{"formula": "MgLa2TiO6", "sg": "P21/c", "xc": "DFT-PBEsol", "effective mass of electrons [m_0]": 2.17}
{"formula": "Cu3TaAs2I2", "sg": "Cmm2", "case": "+1.5% biaxial strain in the (010) plane", "xc": "DFT (r2SCAN)", "effective mass of electrons [m_0]": 1.20}